First-principles data

monoclinic HfO₂ (P2₁/c), defect pair of barium at the hafnium position and fluorine at the oxygen position by PBE0 => binding energy of the complex (Ba_Hf⁻² + F_O⁺¹ → (Ba_Hf-F_O)⁻¹, positive = bound) 1.02 eV, binding energy of the complex (Ba_Hf⁻² + F_O⁻¹ → (Ba_Hf-F_O)⁻³, positive = bound) 1.00 eV